Calculated properties

- (010) V2Ti2O7 surface (C2/m), 4.3 Å thick film: PBEsol surface energy 1.15 J/m^2
- (010) NaAuSe2 surface (P21/c), 8.4 Å thick film: HSE06 surface energy 0.65 J/m^2